Calculated properties

At the DD-PBE0 on HSE06 geometries level, Mg on Si's site next to O on C's site in 4H-SiC [P63mc] (4H polytype, charge -1, spin 1/2, on the hexagonal site of C and the quasi-cubic site of Si, about Cs symmetry, nucleus: C with 4 Si at 1.88 to 1.89 Å, 4.45 Å from the atom with the most spin, mean of 2 alike) shows an isotropic ¹³C hyperfine coupling a of 23.8 MHz, an axial ¹³C hyperfine coupling b (A∥ = a + 2b) of 1.68 MHz and a net spin on the atom (in its Voronoi cell) of 0.018 electrons.

At the PBEsol on HSE06 geometries level, the boron–magnesium complex (BC–MgC) in cubic diamond (C) (charge 0, spin 1/2, about Cs symmetry, nucleus: C with 4 C at 1.53 to 1.55 Å, 2.33 Å from the atom with the most spin) shows an isotropic ¹³C hyperfine coupling a of 21.5 MHz, an axial ¹³C hyperfine coupling b (A∥ = a + 2b) of 4.22 MHz and a net spin on the atom (in its Voronoi cell) of 0.032 electrons.